Calculated properties

| compound | space group | system | method | result |
|---|---|---|---|---|
| Bi3TeSe2 | P-3m1 | -1.5% biaxial strain in the (0001) plane | PET-OMat-S+D3(BJ) (machine-learned potential) | strain-induced change in total energy 1.686 meV/atom; average in-plane stress (tensile positive) -0.571 GPa |
| CuAlSSe | R3m | -0.75% biaxial strain in the (11-20) plane | PBEsol+D3(BJ) | strain-induced change in total energy 0.811 meV/atom; average in-plane stress (tensile positive) -0.910 GPa |
| In3GaP4 | R3m | ε_biax = -1.6% in the (0001) plane | GFN1-xTB (tight binding) | strain-induced change in total energy 5.243 meV/atom; average in-plane stress (tensile positive) -2.083 GPa |
| In2GaAlAs4 | Pmm2 | ε_biax = +2.4% in the (010) plane | DFT-PBEsol | strain-induced change in total energy 10.43 meV/atom; average in-plane stress (tensile positive) 2.702 GPa |
| YScSi2O7 | C2 | ε_biax = +1% in the (010) plane | DFT-PBE | strain-induced change in total energy 1.840 meV/atom; average in-plane stress (tensile positive) 2.427 GPa |
| SiGe | P21/m | +2% biaxial strain in the (001) plane | DFT-PBEsol | strain-induced change in total energy 9.563 meV/atom; average in-plane stress (tensile positive) 3.503 GPa |
| TiNbAlC | P-3m1 | -1.5% uniaxial strain along [0001] | PET-OMat-S (machine-learned potential) | strain-induced change in total energy 2.569 meV/atom; axial stress under uniaxial loading (tensile positive) -3.655 GPa |
| NbW6 | C2/m | ε_biax = +2% in the (001) plane | GFN1-xTB (tight binding) | strain-induced change in total energy 23.80 meV/atom; average in-plane stress (tensile positive) 10.67 GPa |
| 8H-SiC | P63mc | +3% biaxial strain in the (0001) plane | DFT-PBEsol | strain-induced change in total energy 32.31 meV/atom; average in-plane stress (tensile positive) 15.73 GPa |
| Pb3SnSeTe3 | P4/mmm | +0.5% strain applied along the [110] axis | PET-OMAD-S (machine-learned potential) | strain-induced change in total energy 0.274 meV/atom; axial stress under uniaxial loading (tensile positive) 0.548 GPa |
| GeSi2C2Sn | P3m1 | ε_biax = +2.25% in the (0001) plane | DFT-PBEsol | strain-induced change in total energy 12.53 meV/atom; average in-plane stress (tensile positive) 5.632 GPa |
| TiNiAl2 | I4/mmm | +4.5% uniaxial strain along [001] | MACE-MPA-0 (machine-learned potential) | strain-induced change in total energy 7.458 meV/atom; axial stress under uniaxial loading (tensile positive) 3.602 GPa |
| FeCr2S2Se2 | C2/m | -0.8% biaxial strain in the (001) plane | MACE-MPA-0 (machine-learned potential) | strain-induced change in total energy 0.687 meV/atom; average in-plane stress (tensile positive) -0.759 GPa |
| FeCoB | Ima2 | ε_biax = -0.75% in the (001) plane | MACE-MPA-0 (machine-learned potential) | strain-induced change in total energy 1.524 meV/atom; average in-plane stress (tensile positive) -3.748 GPa |
| MnFe4Co3 | Cmm2 | -1.5% biaxial strain in the (001) plane | MEAM (force field) | strain-induced change in total energy 5.690 meV/atom; average in-plane stress (tensile positive) -5.436 GPa |
| TiSSe | - | two-dimensional structure, both in-plane lattice constants changed by -2.4% | GFN1-xTB (tight binding) | strain-induced change in total energy 6.386 meV/atom; mean in-plane stress (σxx + σyy)/2 (negative in compression) -1.195 N/m |